PBEsol predicts that Ga7P4As2Sb [R3m] has a lowest optical-branch frequency at the BZ center (negative for an imaginary mode) of 34.13 1/cm, a lattice thermal conductivity (κ_xx + κ_yy + κ_zz)/3 at 300 K of 18.61 W m⁻¹ K⁻¹, a phonon thermal conductivity perpendicular to the c-axis at 300 K of 22.35 W m⁻¹ K⁻¹, a c-axis component of the lattice thermal conductivity tensor at 300 K of 11.12 W m⁻¹ K⁻¹ and a lattice thermal conductivity (κ_xx + κ_yy + κ_zz)/3 at 300 K with one isotope per element of 19.12 W m⁻¹ K⁻¹.
PET-OMat-S (machine-learned potential) gives L12 MnNi3 [Pm-3m] (+1% strain applied along the [110] axis) a lowest optical-branch frequency at the BZ center (negative for an imaginary mode) of 205.3 1/cm.